[DD-r2SCAN] α-gallium nitride, phosphorus-for-nitrogen substitution adjacent to the gallium self-interstitial, total spin moment of 0 μB in the +3 charge state and 1 μB in the +2 charge state, with a metastable structure in the +2 charge state (remark: one charge is never the lowest (negative U)): (+3/+2) CTL above the VBM = 2.42 eV, (+3/+2) CTL below the CBM = 1.27 eV
[r2SCAN-D4/SMD//B3LYP-D4] the aqueous cleavage of the Si-O bond of SiF3-OSi(OH)3 (a cluster model of SiO2) by F⁻, 4 further explicit waters, etchant at 1 mol/L, associative path (remark: this method missed its lab check; the change with temperature is unreliable): log10(k_Eyring/s⁻¹) per bond at 80 °C with 1 mol/L etchant = 7.3
[RPBE//rev-vdW-DF2] elementary step *SiH3CH3 → *SiH2CH3 + *H on Si-terminated C54-TiSi2(111) in the presence of 4.4 preadsorbed CH3CH(CH3)O per nm², slab cell with a surface area of 1.36 nm² (remark: the surface itself rearranges; the layer rearranges into a lower form than its reference; an adsorbed state may be short-lived; the layer has a lower arrangement that the search missed; the saddle has no imaginary mode on a rigid slab; counts from the reactant's rearranged layer; the top may be too high, as its layer is in a higher form than the reactant's; the search may have missed a lower arrangement of the layer; a reactant or product has no intact minimum; the reactant is unbound in this method, so this means little): activation energy from the adsorbed reactant = 2.13 eV
[r2SCAN-D4//ωB97X-D3(BJ)] intermediate species in the vapor-phase ligand exchange of Sn(CH3)Cl with Al(CH3)3 producing Sn(CH3)2 and Al(CH3)2Cl, spin multiplicity 1, containing both the breaking and the forming bonds (remark: not checked against measurements): relative enthalpy at 298 K (vs. separated reactants) = -95.2 kJ mol⁻¹
[HSE06] ScAl7N8 (Cm), interstitial arsenic atom, atomically ordered alloy (remark: a lower state may be missing; the host's gap may be too narrow; not converged with the cell's size; this method missed its lab check): (0/-1) CTL above the VBM = 3.11 eV, (0/-1) CTL below the CBM = 2.23 eV
[HSE06] F_O defect in a-In-Ga-O (In/Ga = 3/1), on the site of a host O formerly bound to In (2.13 Å), In (2.21 Å), In (2.31 Å) and In (2.64 Å) (remark: a learned potential made the glass; not checked against measurements; one site in one model): Fermi level, counted upwards from the conduction band minimum, at which the ion takes two electrons and parts into a neutral O vacancy and a distant ion (charge +1) = 1.45 eV
[HSE06 on r2SCAN+rVV10 geometries] wurtzite Al0.67Sc0.33N with Ca on 4.17% of the cation sites and Hf on 4.17% of the cation sites, stress-free, one quasi-random Al28Sc16Hf2Ca2N48 cell (remark: this method missed its lab check): calculated electronic band gap (counting any defect levels) = 4.2 eV
[HSE06 on r2SCAN geometries] silicon carbide (F-43m), Na interstitial at the C-core 30° Shockley partial dislocation, Burgers vector 1/6⟨112⟩, line along ⟨110⟩, glide plane (111), core structure: glide set, with its core atoms paired along the line, one defect per 12.3 Å of line (remark: the same calculation in r2SCAN missed its lab check in Si): defect–dislocation interaction energy at defect charge q = +1, with attraction counted as positive = 4.48 eV